DFT results

r²SCAN predicts that Nb₂PtAl₃ [R3̄m, rhombohedral] has a DOS near EF (about ±0.4 eV) of 0.474 states/eV per atom, a G_Hill of 117.2 GPa, a Young's modulus E in the Hill approximation of 289.1 GPa, an elastic constant C11 of 320.4 GPa, an elastic constant C12 of 85.90 GPa and an elastic constant C13 of 112.8 GPa.